Simulation summary

When SnGe6C in P3m1 (+2.25% uniaxial strain along [0001]) is calculated with HSE06, the density of states within about 0.2 eV of the Fermi level is 0.138 states/eV per atom.
We ran LAK on hexagonal B4YZr in P6/mmm and found that its density of states within about 0.2 eV of the Fermi level is 0.220 states/eV per atom.
When beta-Sn in I41/amd is calculated with LAK, the density of states within about 0.2 eV of the Fermi level is 0.477 states/eV per atom and the mean Fermi velocity is 12.59 10⁵ m/s.
We ran r²SCAN-L on orthorhombic BPd2 in Pnnm (-3.6% biaxial strain in the (100) plane) and found that its density of states within about 0.2 eV of the Fermi level is 0.273 states/eV per atom, its energy relative to the unstrained cell is 16.95 meV/atom and its mean in-plane stress, positive in tension is -5.970 GPa.